DyLuCu₂O₄ [No. 164] | optB86b-vdW (remark: 4f levels left out) | computed band gap 2.5 eV
Ga₂GeSiSe₂ [No. 166] | the study of doping limits (r²SCAN+rVV10, against HSE06's band edges) | n-type doping limit below the conduction-band bottom -0.20 eV | p-type doping limit above the valence-band top -0.85 eV
K9Hg5TlTe5 [I-4], neutral Te vacancy | r²SCAN+rVV10 | change of the net moment by a vacancy 0.00 μB
YMn₃SnB [No. 191] | DFT (r2SCAN) | net moment 1.2 μB/atom